Simulation summary

With r2SCAN, we obtain for an O atom (bonded to 3 Ga; 3.48 Å from the defect) at an O vacancy (charge 0; the missing O was bonded to 3 Ga; nearest metals Ga at 1.4 Å, Ga at 1.5 Å, Ga at 2.1 Å, Ga at 3.2 Å and Ga at 3.3 Å) in a-GaZnO (Ga:Zn = 5:1) (remark: not checked against measurements; a learned potential made the glass; with the core hole its sign may differ) an O 1s XPS binding energy shift (initial-state approximation) referenced to the mean of all O sites in the defect-free film of -0.41 eV and an initial-state oxygen 1s core-electron binding energy minus that of the same atom without the defect of -0.20 eV.
With PBE0-D3(BJ), we obtain for the gas-phase reaction AlCl2(NEt2) → AlHCl2 + EtN=CHMe (remark: not checked against measurements; the saddle lies below the separated products) a Δ‡H at 298 K (one step) of 133.1 kJ mol⁻¹ and a one-step activation entropy at 298 K and 1 bar of -9 J/(mol K).
Calculations on the ClF + O⁺ + 2e⁻ channel in the electron ionization of gas-phase ClOF with B2GP-PLYP-D3(BJ)//ωB97X-D3(BJ) (remark: not checked against measurements) yield a thermochemical threshold at 0 K of 15.26 eV.
With a collision-limit estimate on CCSD(T)//PBE0-D3(BJ), we obtain for the gas-phase reaction Zr(CF3)Cl3 → ZrCl3 + CF3 (remark: not checked against measurements) a log₁₀ of the upper-bound high-pressure-limit rate coefficient in s⁻¹ at 200 °C of -10.8, a log₁₀ of the upper-bound high-pressure-limit rate coefficient in s⁻¹ at 300 °C of -5.6 and a log₁₀ of the upper-bound high-pressure-limit rate coefficient in s⁻¹ at 400 °C of -2.0.
With PBEsol, we obtain for ZrO2 in the polar orthorhombic Pca2_1 structure with Sc replacing 6.25% of the cations and O vacancies on 1.56% (compensating) and 1.56% (uncompensated) of the O sites (cell relaxed to zero stress, single Zr30Sc2O62 SQS, all units switched together via the tetragonal structure) (remark: the same calculation in r2SCAN+rVV10 missed its lab check; real films switch at far lower fields) an intrinsic coercive field from the maximum slope of the switching path, forward of 8.3 MV/cm and a homogeneous-switching coercive field from the path's steepest slope, backward of 7.9 MV/cm.
Calculations on H migration by the interstitial mechanism in NiAl [Pm-3m] (at the highest saddle for diffusion in three dimensions, H next to 1 Ni and 2 Al) with r2SCAN yield a lower local-mode energy ħω_⊥ of hydrogen transverse to the path (frozen host) of 192 meV and a higher H vibrational frequency ħω normal to the jump path in a rigid host lattice of 205 meV.
With r2SCAN, we obtain for WSi2 [I4/mmm] (C11b structure, under a constant hydrostatic tension of 2 GPa, in tension along [100], other stresses relaxed, stress and strain counted from the hydrostatic state) (remark: past the first instability in r2SCAN) a volume change at 15% tensile strain of 9.5 %, a volume change at 15.6% tensile strain of 9.7 %, a volume change at 16.2% tensile strain of 9.9 %, a volume change at 16.9% tensile strain of 9.9 % and a volume change at 17.5% tensile strain of 9.8 %.
With RPBE//rev-vdW-DF2, we obtain for the elementary step CH3O* → HCHO* + H* on Si-terminated MoSi2(10-11) (hexagonal phase) (remark: not checked against measurements) an energy change of the surface reaction, each species adsorbed on its own of 0.08 eV.
With ωB97M-V/SMD//B3LYP-D4, we obtain for the intermediate species in Ge–Si bond rupture through attack of HF2⁻ on Ge(GeH3)2(OH)-SiH3 (a molecular model of SiGe) in aqueous medium (3 further explicit waters, etchant at 1 mol/L, direct path with no adduct; at this point: with the bond broken and a new group on the center) a net atomic charge of the germanium centre from intrinsic atomic orbitals of 0.95 e, a q_IAO(leaving Si) of -0.29 e and a Wiberg bond order (WBO) of the new germanium–fluorine bond of 0.56.
With rev-vdW-DF2//r²SCAN+rVV10, we obtain for the removal of one surface atom as TiBr(g) on bare TiN(100) following bromine adsorption, 5.6 × 10¹⁴ cm⁻² Br added (simulation cell with a 0.71 nm² cross-section parallel to the surface) (remark: not checked against measurements; an upper bound) a ΔE_rem (minimum over sites found, any ligands supplied by the surface) of 8.08 eV.
Calculations on the etch step HF(g) → F (on 1 Ti) + H (on 1 O) (HF splitting its H-F bond, starting over Ti and O) on clean rutile TiO2(110) surface (simulation cell with a 1.15 nm² cross-section parallel to the surface) with r²SCAN+rVV10 (remark: not checked against measurements; sensitive to the slab's thickness) yield a product energy with respect to the separated reactants of -1.71 eV.
Calculations on the reaction CH2CC* → CHCC* + H* on Si-terminated PtSi(011) (axes b < a < c) with RPBE//rev-vdW-DF2 (remark: not checked against measurements) yield an energy change of the surface reaction, each species adsorbed on its own of 0.77 eV.
With PBE0-D3(BJ)//ωB97X-D3(BJ), we obtain for the gas-phase oxidative addition of H2O to Mo(CO)5 to form MoH(OH)(CO)5 (remark: the same calculation in ωB97M-V missed its lab check on transition metals' reaction enthalpies) a H(products) − H(reactants) at 298 K of 39.7 kJ mol⁻¹.
With r2SCAN, we obtain for 2D SnS (monolayer, SnS prototype) (at +2% strain along the zigzag axis with the other axis held, in a form with the cell's two metals shifted opposite ways, on the polar form's lattice) (remark: not checked against measurements) a ΔE vs. the polar structure of 97.19 meV per 4-atom cell.
With r²SCAN+rVV10, we obtain for the band of the bend of OH bonded to two Al (the 2nd highest in wavenumber of 6 such; one mode per cell) on OH-terminated amorphous Al2O3 (7.2 OH nm⁻²) (cell covering 1.1 square nanometres) (remark: such values missed their lab check in r2SCAN+rVV10; one small patch, and a learned potential made the glass) a harm. freq. of 1078 1/cm and a harmonic vibrational frequency upon H-to-D isotopic substitution of 811 1/cm.
With r2SCAN, we obtain for barium-doped Hf0.5Zr0.5O2 in the polar Pca2_1 phase, Ba on 3.12% of cation sites with compensating V_O on 1.56% of O sites (one Zr16Hf15BaO63 quasi-random supercell as a single-domain (001) film, equibiaxial strain of -1%, Voigt axes set with 1 on the long axis and 3 on the polarization vector counted from the fluorite structure) (remark: not checked against measurements) a d33,eff of a clamped film along the film normal of -2.77 pm/V.
Calculations on AlMe3 adsorbed on fluorinated monoclinic HfO2(-111), with 18.3 F per nm² (coverage 0.76 per nm², reacted: split into AlCH3 (on F) and C2H6 (unbound), 2 Al-C bonds opened and 1 C-C bond formed) with ωB97M-V//r²SCAN+rVV10 (remark: not checked against measurements; counts from the monomer, though the vapour can be largely dimers; the surface is metastable, as it has a lower form; other products may be lower) yield an adsorption energy with surface reaction, referenced to the gas-phase molecule (exothermic negative) of -1.08 eV.
Calculations on P42/nmc tetragonal ZrO2, Sm on 12.5% of cation sites, compensating O vacancies on 3.12% of O sites (fully relaxed Zr28Sm4O62 supercell, one special quasi-random structure) with r²SCAN+rVV10 (remark: not checked against measurements; 4f levels left out) yield a calculated bandgap energy (counting any defect levels) of 4.41 eV.
Calculations on the reaction NiCp2(g) + 1/3 Si3H8(g) → NiSi(s) + 2 CpH(g) + 1/3 H2(g) with optB88-vdW//rev-vdW-DF2 (remark: this method missed its lab check, putting depositions too far uphill) yield an electronic energy of reaction of -2.02 eV, a ΔG_rxn (200 °C, each gas at 1 bar) of -2.48 eV, a ΔG_rxn (300 °C, each gas at 1 bar) of -2.59 eV and a ΔG_rxn (400 °C, each gas at 1 bar) of -2.70 eV.
Calculations on gaseous CdF2 (name: cadmium difluoride) with binary-encounter-Bethe (BEB) theory on Hartree-Fock orbitals with an ωB97M-V threshold (remark: not checked against measurements) yield an ionization rate constant K_iz for Maxwellian electrons at T_e = 2 eV of 2e-17 m³/s, an ionization rate constant K_iz for Maxwellian electrons at T_e = 3 eV of 3e-16 m³/s, an ionization rate constant K_iz for Maxwellian electrons at T_e = 5 eV of 3.2e-15 m³/s and an ionization rate constant K_iz for Maxwellian electrons at T_e = 10 eV of 2.5e-14 m³/s.
Calculations on vacancy-mediated migration of tungsten in tantalum mononitride [No. 187] (Ta-site substitutional–vacancy pair, vacancy also on the Ta site) with optB86b-vdW on r²SCAN geometries (remark: the same calculation in r2SCAN missed its lab check) yield a diffusion activation energy at constant vacancy concentration of 3.58 eV.
Calculations on the Si-for-Mo substitution in a metal-insulator-metal structure (Mo(110) electrodes, amorphous SiO2, 1.8 excess O per nm²) (in the interfacial atomic layer of the electrode at interface 1, 6 Mo and 2 O nearest neighbours, areal density 8.9×10¹³ cm⁻²) with r2SCAN (remark: one site in one model; includes another atom's leaving its site; includes a wider rearrangement of the stack; not checked against measurements) yield a formation energy at the electrode's Fermi level (against Si and bcc Mo) of -1.38 eV.
With transition-state theory on HSE06-D3(BJ)//r²SCAN+rVV10, we obtain for methoxo(methyl)bis(methylcyclopentadienyl)hafnium adsorbed on Si-CH3-terminated amorphous SiO2 (4.1 groups per nm²) (cell footprint 1.45 nm²) (remark: not checked against measurements; one patch of a glass that a learned potential made; the slab may have a lower form) an Arrhenius parameter E_a of molecular desorption at 250 °C of 0.75 eV, a log10(k_des/s⁻¹) for molecular desorption at 150 °C of 9.3, a log10(k_des/s⁻¹) for molecular desorption at 250 °C of 11.1, a log10(k_des/s⁻¹) for molecular desorption at 350 °C of 12.2 and a log10(k_des/s⁻¹) for molecular desorption at 450 °C of 13.0.
Calculations on an In atom (bonded to 5 O and 1 H; to 6 O without the defect; 2.22 Å from the defect) at an O vacancy holding two H (charge +2; as one H on metal and a hydroxyl; the missing O was bonded to 3 In and 1 Ga; nearest metals In at 2.1 Å, In at 2.2 Å, Ga at 2.3 Å, In at 2.4 Å and Ga at 3.4 Å) in amorphous-phase InGaZnO4 with r2SCAN (remark: such values missed their lab check, which had only other elements; a learned potential made the glass) yield a ¹¹⁵In NQCC (C_Q) of 171 MHz and a quadrupole asymmetry parameter η of 0.63.